Computed values

PBE gives a (100)-oriented W2MoSi6 surface (space group C2/m) (thickness t = 11.8 Å) a DOS within ~0.2 eV of EF of 0.336 states/eV per atom. PBEsol predicts that LiNiOS (space group R3m) has an a-axis length of 3.043 angstrom, a unit-cell edge length c of 16.50 angstrom, a D_calc of 4.279 g/cm^3, an average distance from each atom to its closest neighbor of 2.055 angstrom and a shortest interatomic distance of 1.981 angstrom. PBE+D3(BJ) predicts that a neutral bismuth vacancy defect in bismuth telluroiodide (BiTeI) (space group P3m1) (27-site supercell, all Δμ = 0 relative to the elemental phases) (remark: doubtful) has an energy of formation of 3.30 eV. PBE+D3(BJ) gives spinel zinc indium sulfide an electron effective mass m* of 0.12 m_0. PBEsol predicts that the (001) surface plane of strontianite (strontium carbonate) (space group Pnma) (thickness t = 12.6 Å) has an average distance from each atom to its closest neighbor of 1.537 angstrom, a film thickness measured between the outermost atomic centers of 11.21 angstrom and a shortest interatomic distance of 1.282 angstrom. WC predicts that Ag2NiSn (space group P4/nmm) has a DOS within ~0.2 eV of EF of 0.452 states/eV per atom. PBEsol predicts that AuNiPdSn (space group P3m1) has an atomic volume of 17.7 Å³ per atom. PET-OMat-S (machine-learned potential) gives a (110)-oriented RuRhAgAl surface (space group F-43m) (thickness t = 6.6 Å) a specific surface energy of 1.54 J/m2.